When BaPbBO3Br (No. 143) is calculated with SevenNet-0 (machine-learned potential) (remark: doubtful: the cell and its end members may not have kept one structure), the energy of mixing from Pb2BO3Br and Ba2BO3Br in the P321 structure is -39.25 meV/atom.